Calculations on the gas-phase reaction Nb(vinyl)Cl4 → NbCl4 + vinyl with ωB97M-V//PBE0-D3(BJ) (remark: not checked against measurements) yield a bond dissociation enthalpy at 298 K of 185.8 kJ/mol, a Gibbs energy of reaction at 298 K and 1 bar of 134 kJ/mol, a Gibbs energy of reaction at 500 K and 1 bar of 100 kJ/mol and a Gibbs energy of reaction at 700 K and 1 bar of 66 kJ/mol. With ωB97M(2)//PBE0-D3(BJ), we obtain for the gas-phase reaction Ir(iPr-fmd)3 → Ir(iPr-fmd)2 + iPr-fmd (iPr-fmd: N,N'-diisopropylformamidinato) (remark: not checked against measurements) a bond dissociation enthalpy at 298 K of 306.2 kJ/mol. With PBE0-D3(BJ), we obtain for the gas-phase reaction Si(allyl)(OMe)3 → Si(OMe)3 + allyl (remark: not checked against measurements) a bond dissociation enthalpy at 298 K of 318.8 kJ/mol and a reaction entropy at 298 K and 1 bar of 180 J/(mol K). With ωB97M-V//PBE0-D3(BJ), we obtain for the gas-phase reaction TaF4(NH2) → TaF3(NH2) + F a bond dissociation enthalpy at 298 K of 599.9 kJ/mol, a Gibbs energy of reaction at 298 K and 1 bar of 553 kJ/mol, a Gibbs energy of reaction at 500 K and 1 bar of 520 kJ/mol and a Gibbs energy of reaction at 700 K and 1 bar of 488 kJ/mol. With ωB97M(2)//PBE0-D3(BJ), we obtain for the gas-phase reaction CuCp(PEt3) → CuCp + PEt3 (remark: this method missed its lab check) a bond dissociation enthalpy at 298 K of 254.0 kJ/mol. Calculations on the gas-phase reaction Ni(MeCp)(allyl) → Ni(allyl) + MeCp with ωB97M-V//PBE0-D3(BJ) (remark: not checked against measurements; unsure, as CCSD(T) disagrees) yield a bond dissociation enthalpy at 298 K of 359.1 kJ/mol, a Gibbs energy of reaction at 298 K and 1 bar of 298 kJ/mol, a Gibbs energy of reaction at 500 K and 1 bar of 256 kJ/mol and a Gibbs energy of reaction at 700 K and 1 bar of 215 kJ/mol. Calculations on the gas-phase reaction CuCp(SMe2) → CuCp + Me2S with r2SCAN-D4//PBE0-D3(BJ) (remark: this method missed its lab check) yield a bond dissociation enthalpy at 298 K of 193.3 kJ/mol. Calculations on the gas-phase reaction MnCp(CO)2(NMe3) → MnCp(CO)2 + NMe3 with r2SCAN-D4//PBE0-D3(BJ) (remark: this method missed its lab check; a ground state's spin is unsure) yield a bond dissociation enthalpy at 298 K of 125.1 kJ/mol.